First-principles data

With an estimate of the branch point (r2SCAN), we obtain for orthorhombic GaCa3As3 in Pnma a charge neutrality level (CNL) measured from the top of the valence band of 0.28 eV.
Calculations on P-43m copper niobium selenide (110) on a Fd-3m silicon(100) substrate, coincidence cell 3 with r2SCAN+rVV10 yield a work of interfacial separation of 1.04 J m⁻², a shortest nearest-neighbour distance across the interface of 2.22 angstrom and an interface dipole potential step ΔV of -0.785 eV.